reaction TiCpNCl2* → TiNCl2* + (Cp)* on N/Ti-terminated TiN(100) | optB88-vdW//rev-vdW-DF2 (remark: this method puts whole depositions too far uphill) | reaction energy (each species adsorbed separately) -0.17 eV
O-deficient Sc-doped monoclinic Hf₀.₅Zr₀.₅O₂ (P21/c), 6.25% of cations replaced by Sc, 1.56% of O sites vacant to balance the dopant and 3.12% more vacant and uncompensated, stress-free, one quasi-random Hf15Zr15Sc2O61 cell | GGA-PBEsol (remark: not checked against measurements) | shortest edge of the pseudocubic cell 5.113 Å | middle edge of the pseudocubic cell 5.185 Å | longest edge of the pseudocubic cell 5.265 Å
bare Si(100) slab with p(2×2) dimer buckling, W atom (in Cl2OW; bonded to O and 2 Cl, and to Si of the surface) of reacted WOCl4 (split into Cl2OW (on Si) and 2 × Cl (on Si)), coverage 0.85 per nm² | PBEsol ΔSCF on r2SCAN+rVV10 geometries (remark: its lab check passed, but had no case like this; its calibration, in a metal, may not carry over; other products may be lower; less sure, as electrons probably drifted into a level that the hole pulls down; less sure for a transition metal in a compound) | core-level W 4f7/2 binding energy (from the vacuum level of the adsorbate-free surface, calibrated to one measured line) 37.64 eV
Zr₂Ni₂In (space group #127), r2SCAN structure | LAK | product ρλ of resistivity and mean free path (constant mean free path, along a) 31.4 ×10⁻¹⁶ Ω m² | product ρλ of resistivity and mean free path (constant mean free path, along c) 7.77 ×10⁻¹⁶ Ω m² | product ρλ of resistivity and mean free path (constant mean free path, from the conductivity's mean over directions) 15.6 ×10⁻¹⁶ Ω m²
amorphous HfO₂ surface with an OH density of 6.7 nm⁻², reaction O-H* + Ru(tmm)(CO)3 → O-Ru(CO)3(tmm·H)* (Ru(tmm)(CO)3 = tricarbonyl(trimethylenemethane)ruthenium) at a full inhibitor layer of butylphosphonic acid (bound by BuPO3H2 + OH* → PC4H10O3* + H2O; 3.3 per nm²), less one molecule per cell,, 1.19 nm² cell, gas at 10 Pa | transition-state theory on r2SCAN+rVV10 (remark: not checked against measurements; a product has no bond to the surface, and might desorb; from a constrained structure, not a true saddle; one patch of a glass that a learned potential made; the true top may be higher; with estimated vibrations) | log10 of the reverse rate constant in s⁻¹ (250 °C) 4.7
bare W(110), reaction MoCl5 → MoCl4* + Cl* at a full inhibitor layer of C6H6 (bound by C6H6 → C6H5* + ½ H2; 2.7 per nm²), less one molecule per cell,, 1.48 nm² cell, gas at 10 Pa | transition-state theory on optB88-vdW//r2SCAN+rVV10 (remark: not checked against measurements; from a constrained structure, not a true saddle; with estimated vibrations) | log10 of the rate constant of the reaction from the adsorbed state in s⁻¹ (400 °C) 11.8
wurtzite GaN with B on 16.7% of the cation sites, (0001) film at +3% biaxial strain, one quasi-random Ga40B8N48 cell | GGA-PBEsol (remark: not checked against measurements) | electromechanical coupling kt² 3.1 %
bare (111)-oriented copper surface, C atom (bonded to H, C and S; one of 2 alike) of intact adsorbed thiophene, coverage 1.14 per nm² | r2SCAN+rVV10 | bond length C-H 1.08 Å | bond length C-C 1.37 Å | bond length C-S 1.73 Å | height above the adsorbate-free surface's top heavy atom 2.6 Å
bixbyite In₂O₃ (space group #206), substitutional vanadium impurity at the In site, on the In site with 6 O neighbours at a mean 2.19 Å, net spin 0 μB at charge +2 and 1 μB at charge +1 | r²SCAN (remark: this method missed its lab check) | transition level above valence band (+2/+1) 1.26 eV | transition level below conduction band (+2/+1) 0.41 eV
a single Ta adatom on bare InP(110), including any reaction with the surface | GGA-PBEsol (remark: the same calculation in r2SCAN+rVV10 missed its lab check; it reacts with the surface, and a lower structure may well be missing) | binding energy against the free atom (positive if bound) 6.42 eV
Mo (space group #229), Cd on a lattice site (Cd_Mo) | r²SCAN (remark: the same calculation in PBEsol missed its lab check) | isotropic principal value of the elastic dipole (positive if it expands the crystal) 5.1 eV
dissociation of adsorbed CCC(C)O into adsorbed CCCC and O on Ru(10-11) | harmonic transition-state theory on RPBE//rev-vdW-DF2 | log10 of the forward rate constant in s⁻¹ (200 °C) -4.4 | log10 of the forward rate constant in s⁻¹ (300 °C) -1.5 | log10 of the forward rate constant in s⁻¹ (400 °C) 0.5 | log10 of the backward rate constant in s⁻¹ (300 °C, per site at unit coverages) -2.6
bilayer of MoSSe (Se-Mo-S from the bottom) on MoSe2 sliding from AbA BcB to AbA CaC stacking, sites lettered from the bottom, anions in capitals, strained to a common lattice | LDA (remark: not checked against measurements) | peak interlayer shear stress (out of AbA CaC stacking) 601 MPa
SiC (space group #216), 30° partial dislocation of Shockley type, Burgers vector 1/6⟨112⟩, line along ⟨110⟩, glide plane (111), core structure: shuffle set, without the glide set's core column, dipole array with cores 14 Å apart | r²SCAN (remark: not checked against measurements; the cell has little or no gap, so it may not be converged) | shortest Si-C bond (at the Si core) 1.84 Å | longest Si-C bond (at the Si core) 1.96 Å
CuAl₂ (space group #140), free-standing (110) slab, 0.99 nm thick,, 9 atomic layers, both faces Al-terminated and cut 1.35 Å above the next Al layer, with 4.9 F atoms/nm² adsorbed in an ordered layer on the top face, 300 K, current along [001] | r²SCAN (remark: not checked against measurements) | ballistic conductance per width (Fermi level shifted by -0.2 eV) 7.07 G₀/nm | ballistic conductance per width (Fermi level shifted by -0.1 eV) 7.30 G₀/nm | ballistic conductance per width (Fermi level shifted by +0.1 eV) 6.51 G₀/nm | ballistic conductance per width (Fermi level shifted by +0.2 eV) 5.98 G₀/nm
O incorporated at one Si lattice site lying 2.1 Å under the mixed Ru/Si termination of CsCl-type RuSi(110), O relaxes off the site | rev-vdW-DF2 (remark: this method missed its lab check on pure metals; metastable, as the impurity lies over 1 eV lower away from the site) | substitution energy (O taken from gaseous H2O minus H2, Si returned to solid Si) 4.17 eV | segregation energy (from the like site 4.2 Å deep, negative if this site is favored) 0.71 eV
the reaction CH2CC* → CHCC* + H* on Al/Ni-terminated NiAl(110) | harmonic transition-state theory on r2SCAN+rVV10//rev-vdW-DF2 (remark: the same calculation in rev-vdW-DF2 missed its lab check on barriers) | log10 of the forward rate constant in s⁻¹ (200 °C) 1.1 | log10 of the forward rate constant in s⁻¹ (300 °C) 3.2 | log10 of the forward rate constant in s⁻¹ (400 °C) 4.7 | log10 of the backward rate constant in s⁻¹ (300 °C, per site at unit coverages) 4.4
Fe_i (intralayer) in free-standing monolayer 1T-SnS₂ | r2SCAN+rVV10 + spin-orbit coupling (remark: the same atoms are lower as another defect; such values missed their lab check) | transition level above valence band (+1/0) 1.29 eV | transition level below conduction band (+1/0) 0.67 eV | transition level relative to the vacuum level (+1/0) -5.82 eV
electron-induced heterolytic cleavage SiH₂(PH₃) → SiH(PH₃)⁺ + H⁻ in the gas phase | r2SCAN-D4//ωB97X-D3(BJ) (remark: not checked against measurements) | thermochemical threshold energy at 0 K 9.57 eV
monoclinic ZrO2 (space group P21/c), F on O's site next to interstitial H, charge +1, spin 1/2, on the O site with 3 Zr at a mean 2.09 Å, about C1 symmetry, nucleus: Zr with 6 O at 2.11 to 2.21 Å and 1 F at 2.23 Å, with the most spin | HSE06 (remark: hardly checked against measurements for such a metal; this charge is never the stable one; the orbital term is left out, and may be large; the isotropic part lacks core polarization) | axial ⁹¹Zr hyperfine coupling b (A∥ = a + 2b) -13.7 MHz
Ir substituting for Al at the metastable form of the coincidence interface of IrAl(110) with O-terminated α-quartz SiO2(0001), one antisite atom per 1.27 nm², matched at 10:6 surface cells, rotated by 0°, SiO2 strained by 1.4% and -0.6% | r²SCAN (remark: this method missed its lab check; an idealized interface, with no sites tried inside the SiO2; the partner has distorted; the clean interface may be only metastable; the host has moments that may be an artifact; the conductor would break within itself first; the fracture surfaces are metastable; the bare oxygen-rich face may have a lower form) | Rice-Wang change in the work of separation per antisite atom (negative if embrittling) (antisite atom on the IrAl fracture surface) -0.69 eV | change in the work of separation per area (antisite atom on the IrAl fracture surface) -0.09 J/m²
Al3Sc (space group Pm-3m), P trapped at a vacancy of Sc, P next to 8 Al and 1 Sc | RPBE on rescaled r2SCAN geometries (remark: not checked against measurements) | binding energy of interstitial P to the vacancy (positive if they attract, without zero-point energy) 1.38 eV | binding energy of interstitial P to the vacancy (positive if they attract, with zero-point energy from r2SCAN) 1.39 eV
antipolar orthorhombic (Pbca) Hf0.5Zr0.5O2 with C on 6.25% of the cation sites, stress-free, one quasi-random Hf15Zr15C2O64 cell | r2SCAN+rVV10 | mean Bader charge of C 2.36 e | mean Bader charge of Hf 2.73 e | mean Bader charge of Zr 2.68 e | mean Bader charge of O -1.34 e
deprotonation of [Zr(O₂)(OH)₂(H₂O)₂] to [Zr(O₂)(OH)₃(H₂O)]⁻ and H⁺ in aqueous solution, ligand, in any protonation state: peroxide | ωB97M-V/C-PCM//B3LYP-D4 with no outer waters and a literature proton hydration energy (remark: the same calculation in ωB97M-V/SMD missed its lab check) | pKa at 25 °C 5.3
CoSi₂ (space group #225), substitutional Sn impurity at the Co site (Sn_Co) | r²SCAN | Bader charge of Sn -0.29 e | magnetic moment of Sn 0.0 μB | relaxation volume 19.7 Å³ | shortest Sn-Si distance 2.62 Å
amorphous 2:1:1 indium-gallium-zinc oxide, O atom (bonded to 2 In and 1 Ga; 2.64 Å from the defect) at an O vacancy (charge 0; the missing O was bonded to 3 In and 1 Zn; nearest metals In at 1.8 Å, In at 2.0 Å, Zn at 2.1 Å, In at 2.6 Å and Ga at 3.3 Å) | HSE06 on r2SCAN geometries (remark: such values missed their lab check; a learned potential made the glass) | quadrupole coupling C_Q of ¹⁷O 6.81 MHz
rutile TiO₂ with 2 Sc_Ti and 2 H_i per 8-f.u. cell, lowest arrangement found, stress-free, space group P1, the ideal rutile cell's axes a ≤ b, single domain at 0 K and fixed strain | LDA (remark: the same calculation in r2SCAN+rVV10 missed its lab check; undoped rutile TiO2 comes out much too soft) | lowest principal static permittivity 41.7 | middle principal static permittivity 44.8 | highest principal static permittivity 53.3
Ta₂N (space group #162), Al impurity, rich limits set by the pure elements or spontaneous vacancies, ignoring other compounds | r²SCAN (remark: not checked against measurements) | equilibrium activation energy of diffusion as an interstitial, from its most stable site (Ta-rich) 6.60 eV | equilibrium activation energy of diffusion as an interstitial, from its most stable site (N-rich) 8.14 eV
amorphous gallium-zinc oxide (1:1 Ga:Zn), O vacancy holding one H (charge 0; as H on metal; the missing O was bonded to 2 Ga and 1 Zn; nearest metals Zn at 1.9 Å, Ga at 1.9 Å, Ga at 2.3 Å, Zn at 3.3 Å and Ga at 3.3 Å) | r²SCAN (remark: not checked against measurements; a learned potential made the glass; this form is never the stable one in HSE06) | standard deviation of the whole ESR pattern from In, Ga and H hyperfine splittings 45.1 mT | standard deviation of the whole ESR pattern from In, Ga and H hyperfine splittings (without the nucleus that adds most) 19.9 mT | participation ratio of the spin (as a share of a cell of about 160 atoms) 0.053
[Fe(NH₃)₂(OH)(H₂O)₃]²⁺ dissolved in water, octahedral, sextet | ωB97M-V/SMD//B3LYP-D4 with 12 explicit outer waters | total intrinsic atomic orbital charge on the outer waters 0.40 e
elementary step Ta(NH₂)Br* → Ta(NH)Br* + H* on the N-terminated (10-11) surface of ε-phase TaN | r2SCAN+rVV10//rev-vdW-DF2 (remark: the same calculation in rev-vdW-DF2 missed its lab check) | activation barrier from the adsorbed reactant 0.91 eV
GaAs (space group F-43m), Mg on Ga's site at the intrinsic stacking fault on (111), charge -1 | r2SCAN (VASP) (remark: not checked against measurements; uncertain by about 0.005 eV from the potential step across the fault) | segregation energy (on the site nearest the fault plane, negative if bound, from the side of the polar fault on which the guest's energy is lower) -0.042 eV